DFT results

According to GGA-PBE, a gold substitutional on copper in PtCu3 (Pm-3m, cubic) (1/24 substitution) has a lattice constant a of 3.747 angstrom, a mean distance between the dopant and its 12 nearest neighbours of 2.704 angstrom and a volume change per atom of 1.559 %.
According to GGA-PBE, ordered Hf0.5Zr0.5N (P-6m2, hexagonal) has a lattice constant a of 3.171 angstrom, a unit-cell parameter c of 5.470 angstrom, a mass density of 10.38 g/cm3, an average nearest-neighbour interatomic distance of 2.279 angstrom and a shortest interatomic contact of 2.272 angstrom.
According to GGA-PBE, MAX-phase GaNb2C has a lattice constant a of 3.148 angstrom and a unit-cell parameter c of 13.60 angstrom. Experimentally, it has a = 3.13 Å (H phase (Cr2AlC type)).
According to PBE+D3(BJ), InBiSTe2 (Cm, monoclinic) has a lattice constant a of 7.189 angstrom, a unit-cell parameter b of 4.210 angstrom, a unit-cell parameter c of 9.949 angstrom, a mass density of 6.971 g/cm3, an average nearest-neighbour interatomic distance of 2.878 angstrom and an avg. distance from In to its 6 NNs of 2.882 angstrom.
According to GGA-PBEsol, a nitrogen substitutional on oxygen (site 3 of 3) in Al4CO4 (Cmc2_1, orthorhombic) (1/16 substitution) has a lattice constant a of 5.784 angstrom, a unit-cell parameter b of 8.615 angstrom, a unit-cell parameter c of 9.069 angstrom, a mean distance between the dopant and its 3 nearest neighbours of 1.883 angstrom and a volume change per atom of 0.543 %.
According to PBE+D3(BJ), a bismuth substitutional on tellurium in Mo3TaS6Te2 (P-6m2, hexagonal) (1/6 substitution) has a lattice constant a of 3.251 angstrom, a unit-cell parameter c of 25.11 angstrom, a mean distance between the dopant and its 3 nearest neighbours of 2.913 angstrom and a volume change per atom of 0.065 %.
According to r2SCAN+D3(BJ), an arsenic substitutional on sulfur (site 3 of 7) in ordered SnS1.75Se0.25 (P3m1, trigonal) (1/21 substitution) has a lattice constant a of 3.705 angstrom, a unit-cell parameter c of 23.58 angstrom, a mean distance between the dopant and its 3 nearest neighbours of 2.659 angstrom and a volume change per atom of -0.096 %.
According to GGA-PBEsol, AlGaO3 (Cm, monoclinic) has a lattice constant a of 12.07 angstrom, a unit-cell parameter b of 2.983 angstrom, a unit-cell parameter c of 5.723 angstrom and a β (conventional cell) of 103.8 deg.